DFT results

[PBEsol] Co-Au compound Co7Au in No. 225: net magnetic moment μ = 1.4 μB per atom
[PBE0-1/3] In2Al5P6As in No. 160: onset energy of strong light absorption (abs. coeff. 10/μm) = 4.665 eV, reflectance at 589 nm = 20.73 %, index of refraction n for 589 nm light = 2.672, optical extinction coefficient at a wavelength of 589 nm = 0.000, index of refraction n for 193 nm light = 3.784, optical extinction coefficient at a wavelength of 193 nm = 3.146